crystal & case & theory & remark & nuclear quadrupole interaction constant C_Q(¹¹⁵In) [MHz] \\
\hline
amorphous InGaO_x (In/Ga = 1/1) & In atom (bonded to 5 O; 3.68 Å from the defect) at an O vacancy holding one H (charge -1; as H on metal; the missing O was bonded to 1 In and 2 Ga; nearest metals Ga at 1.9 Å, Ga at 2.1 Å, In at 2.2 Å, In at 3.5 Å and Ga at 3.7 Å) & HSE06 on r2SCAN geometries & such values missed their lab check, which had only other elements; a learned potential made the glass; metals trap two of the electrons, and in HSE06 such forms are almost never as stable as charge +1 & 308 \\